Within DFT-LDA, triclinic ordered CuAlTeSe₀.₅S₀.₅ (space group P1) is found to have a computed E_gap of 1.20 eV. In the lab, unstrained SiO2 (phase not stated) shows a band gap of 9.0 eV (300 K). Within GGA-PBEsol, orthorhombic tridymite (SiO₂) (space group C222₁) (biaxial ε_∥ = +2%, (100) plane) is found to have a computed E_gap of 5.49 eV. monoclinic CuAlSeS (space group Pm) was studied in r²SCAN+D4, where its computed E_gap equals 2.73 eV. orthorhombic Cs₃TaO₂S₂ (space group Imm2) (P = 1 GPa) was studied in DSH, where its computed E_gap equals 5.71 eV. rhombohedral SiBr₃ (space group R-3) (P = 3 GPa) was studied in GW (G0W0@HSE06), where its computed E_gap equals 6.49 eV. triclinic ordered AlI₀.₅Cl₀.₅Br₂ (space group P1) was studied in HSE06+D3(BJ), where its computed E_gap equals 4.14 eV. orthorhombic V₅Pt (space group Cmmm) was studied in HSE12s, where its computed E_gap equals 0.00 eV. cubic Ba₂AuAs (space group Fm-3m) was studied in RS-DDH, where its computed E_gap equals 0.82 eV. Experiment gives Cu2ZnSiTe4 (tetragonal, I-42m) at ambient pressure a band gap of 1.47 eV. stannite Cu₂ZnSiTe₄ (P = 6 GPa) was studied in DFT-LDA, where its computed E_gap equals 0.33 eV. Within PBEsol+DMFT, orthorhombic Hf₂NbTiN₄ (space group Pmm2) is found to have a computed E_gap of 0.00 eV. Within DFT-LDA, trigonal La₂STeH₂ (space group P-3m1) is found to have a computed E_gap of 1.71 eV. Within r2SCAN meta-GGA, Rb2Ag2ThO4 (space group C2/m) (on the lattice of Rb2Na2ThO4) is found to have a computed E_gap of 1.65 eV.